DFT results

Li4SrBi2 (space group R-3m) / PBEsol / computed electronic band gap: 0.45 eV
monoclinic WCl3Br (space group C2/m, No. 12), substitutional iodine on the chlorine site (2-fold site), with 4.17% iodine / CAM-B3LYP (remark: doubtful) / computed maximum bandgap in the neighbourhood of the Fermi energy: 3.924 eV / computed energy gap between occupied and unoccupied states: 3.924 eV
monoclinic PtSeTe (space group C2/m, No. 12), substitutional indium on the platinum site (next to 6 Se), with 8.33% indium / rev-vdW-DF2 / mean density of states in a window of roughly ±0.4 eV centred on EF: 0.339 states/eV per atom
hexagonal V4AuAlC2 (space group P-6m2, No. 187), (11-20) surface plane, slab thickness = 7.2 Å / EV93 / mean density of states in a window of roughly ±0.2 eV centred on EF: 0.802 states/eV per atom
pyrite-type ZnO2, substitutional aluminum on the zinc site, sublattice concentration 1/16 / r2SCAN+D4 / ΔE_sub: -1.78 eV
monoclinic Fr2ZnTe2 (space group C2/c, No. 15), neutral tellurium vacancy, vs. pure elements, 30 atoms/cell / PET-MAD-S 1.6 (machine-learned potential) / defect formation enthalpy ΔHf: 3.16 eV
Sc3Ga, (10-10) film, about 11 Å thick, with Ti for the outermost Sc / PBEsol / spin polarisation in the vicinity of the Fermi level: 14.63 % / largest local spin magnetic moment μ_spin: 0.806 Bohr magnetons
tetragonal AuCu2In (space group I-4m2, No. 119), substitutional silver on the gold site, sublattice concentration 1/9 / r2SCAN / a-axis lattice constant: 3.912 angstrom / unit-cell parameter c: 8.031 angstrom / average distance from the dopant site to its 12 nearest neighbors: 2.791 angstrom / relative change in volume per atom: -0.010 %
trigonal TiWN2 (space group P3m1, No. 156), (11-20) surface plane, slab thickness = 6.1 Å / optB88-vdW (remark: doubtful: it includes the strain energy of another functional's geometry) / surface energy γ: 1.54 J m-2
monoclinic ordered Ta0.375Nb0.625Co (space group Cm, No. 8) / MACE-MPA-0 (machine-learned potential) / G_Hill: 56.26 GPa / E_Hill: 155.1 GPa / maximum zone-centre vibrational frequency of the computational cell: 221.2 cm^-1 / ΔE_mix vs. Cmcm TaCo and Cmcm NbCo: 0.577 meV/atom / ν_VRH: 0.379 / isotropic aggregate VP: 5.191 km/s
Ta2Co (space group I4/mcm), (100) surface, 6.1 Å film / SG4 / mean density of states in a window of roughly ±0.2 eV centred on EF: 1.256 states/eV per atom
trigonal ordered Hf0.75Zr0.25S1.75Te0.25 (space group P3m1, No. 156), substitutional tantalum on the zirconium site, sublattice concentration 1/4 / r2SCAN+D3(BJ) / a-axis lattice constant: 3.651 angstrom / unit-cell parameter c: 24.07 angstrom / average distance from the dopant site to its 3 nearest neighbors: 2.462 angstrom / relative change in volume per atom: -1.009 %